Simulation summary

PBEsol run on Li3AgCl3Br(100) slab (space group I4mm), 10.3 Å thick layer finished: electron affinity = 3.11 eV
PBE run on ordered Zr0.5Ti0.5Si2(110) slab (space group F222), 6.4 Å thick layer finished: work function = 3.97 eV